Computed values

At the PBEsol level, InScN₂ [#156] (-1% biaxial strain in the (0001) plane) shows an average electron effective mass of 0.21 m_e.
According to r²SCAN, Li₂NbVF₆ [#146] (remark: doubtful) has an average electron effective mass of 5.44 m_e.
At the revTPSS level, YBi₂O₄Cl [#123] (+2.25% uniaxial strain along [001], other dimensions held) shows an average electron effective mass of 0.26 m_e.
According to PBE, Pb₂ZrSnO₆ [#25] has an average electron effective mass of 0.46 m_e.
According to PBEsol+D3(BJ), HgZn₅Te₆ [#6] has an average electron effective mass of 0.06 m_e.
According to PBEsol, Cu2PbO2 [C2/c] (+2.25% shear strain between [001] and [010]) has an average electron effective mass of 0.39 m_e.
According to PBEsol, SnGe₂SiO₈ [#3] has an average electron effective mass of 0.22 m_e.
At the r²SCAN level, Sb₂WO₆ [#41] (-2% biaxial strain in the (010) plane) (remark: doubtful) shows an average electron effective mass of 0.91 m_e.
According to GFN1-xTB (tight binding), GeSi₂N₄ [#160] (+1.2% uniaxial strain along [1-100]) has an average electron effective mass of 0.52 m_e.
According to PBE, Ba3CdTa2O9 [P-3m1] (+1.5% biaxial strain in the (0001) plane, other dimensions held) has an average electron effective mass of 0.98 m_e.
Measurements on unstrained TiO2 (anatase, I41/amd) find an electron mass of 1 m_e (single crystal). At the PBEsol level, rutile (titania) (+2.4% biaxial strain in the (110) plane) (remark: doubtful) shows an average electron effective mass of 0.87 m_e.
According to LAK, GeSb₂S₄ [#160] has an average electron effective mass of 0.28 m_e.
At the PBE level, Ge₂SeTe [#166] (remark: doubtful: the gap is so narrow that the bands may be inverted) shows an average electron effective mass of 0.11 m_e.
At the PBE level, PbSi4C5 [R3m] (+2.4% biaxial strain in the (0001) plane, other dimensions held) shows an average electron effective mass of 0.31 m_e.
According to AM05, LaLuO3 [P-3m1] has an average electron effective mass of 1.68 m_e.
According to PBEsol, TiSiC₂ [#160] (+1.6% uniaxial strain along [11-20]) (remark: doubtful) has an average electron effective mass of 0.77 m_e.